pristine bixbyite-type In2O3(111), Cl atom (bonded to 2 In of the surface) of reacted HfCl4 (split into Cl3Hf (on In and O) and Cl (on In)), coverage 0.56 per nm² by PBEsol ΔSCF on r2SCAN+rVV10 geometries (remark: not checked against measurements; other products may be lower) => ΔBE(Cl 2p3/2) vs. Cl bonded to Hf in HfCl4(g) -2.77 eV
hydroxylated monoclinic HfO2 (-111) facet with 2.3 terminal OH and 2.3 μ-OH groups per nm², Cl atom (bonded to Hf of the surface; accepting an H bond from O) of reacted SiMe2Cl2 (split into C2H6ClSi (on Hf and O) and Cl (on Hf)), coverage 0.76 per nm² by PBEsol ΔSCF on r2SCAN+rVV10 geometries (remark: not checked against measurements; other products may be lower) => core-level Cl 2p3/2 binding-energy shift (relative to Cl bonded to Si in gaseous SiMe2Cl2) -2.83 eV
β-Si3N4 (0001) facet functionalized with OH at 6.0/nm² and NH at 6.0/nm², Cl atom (bonded to Al; accepting an H bond from N, accepting 2 H bonds from O) of intact adsorbed AlMe2Cl, coverage 0.67 per nm² by r2SCAN ΔSCF on r2SCAN+rVV10 geometries (remark: not checked against measurements; the surface is metastable, as it has a lower form; a bond of the surface opens) => Cl 2p3/2 core-electron binding-energy shift relative to molecular dimethylaluminium chloride in the gas phase, Cl bound to Al -1.53 eV, initial-state part of the Cl 2p3/2 shift (relative to Cl bonded to Al in gaseous AlMe2Cl) -0.32 eV, final-state (screening) part of the Cl 2p3/2 shift (relative to Cl bonded to Al in gaseous AlMe2Cl) -1.21 eV
hydroxylated MgO(111), with 13.1 bridging OH per nm², Cl atom (no bond to the surface; accepting 3 H bonds from O; one of 2 alike) of reacted SiH2Cl2 (split into SiH2 (on O) and 2 × Cl (with no bond to the surface)), coverage 1.09 per nm² by HSE06 ΔSCF on r2SCAN+rVV10 geometries (remark: not checked against measurements; other products may be lower) => ΔBE(Cl 2p3/2) vs. Cl bonded to Si in SiH2Cl2(g) -6.41 eV
hydroxylated wurtzite ZnO(0001), with 5.6 bridging OH per nm², Cl atom (in Cl4Ta; bonded to Ta, and to Zn of the surface) of reacted TaCl5 (split into Cl4Ta (on O and Zn) and Cl (on Zn)), coverage 0.92 per nm² by r2SCAN ΔSCF on r2SCAN+rVV10 geometries (remark: not checked against measurements; the slab has an unscreened polarization field; other products may be lower) => Cl 2p3/2 BE shift from the 5-atom average of Cl bonded to Ta in gas-phase TaCl5 -4.17 eV, initial-state effect on the chlorine 2p3/2 binding-energy shift with respect to Cl bound to Ta in gas-phase TaCl5, an average over 5 such atoms -3.05 eV, core-hole screening (final-state) term of the Cl 2p3/2 shift relative to Cl bonded to Ta in gaseous TaCl5, a 5-atom average -1.12 eV
partially F-terminated AlN(0001) (three F to every four top Al atoms), Cl atom (bonded to Zr, and to Al of the surface; one of 2 alike) of intact adsorbed ZrCl4, coverage 1.00 per nm² by HSE06 ΔSCF on r2SCAN+rVV10 geometries (remark: not checked against measurements; the slab has an unscreened polarization field; a bond of the surface opens) => ΔBE(Cl 2p3/2) vs. Cl bonded to Zr in ZrCl4(g) -0.41 eV
bare α-quartz SiO2(0001) surface closed by Si–O–Si bridges, Cl atom (bonded to Al) of intact adsorbed AlMe2Cl, coverage 0.70 per nm² by PBEsol ΔSCF on r2SCAN+rVV10 geometries (remark: not checked against measurements) => Cl 2p3/2 core-electron binding-energy shift relative to molecular dimethylaluminium chloride in the gas phase, Cl bound to Al -1.36 eV
bare (010)-oriented β-Ga2O3 surface, Cl atom (in Cl4Ta; bonded to Ta, and to Ga of the surface; Cl-Ta 2.71 Å, Cl-surface Ga 2.26 Å) of reacted TaCl5 (split into Cl4Ta (on Ga and O) and Cl (on Ga)), coverage 0.73 per nm² by HSE06 ΔSCF on r2SCAN+rVV10 geometries (remark: not checked against measurements; the surface is metastable, as it has a lower form; other products may be lower) => Cl 2p3/2 BE shift from the 5-atom average of Cl bonded to Ta in gas-phase TaCl5 -1.05 eV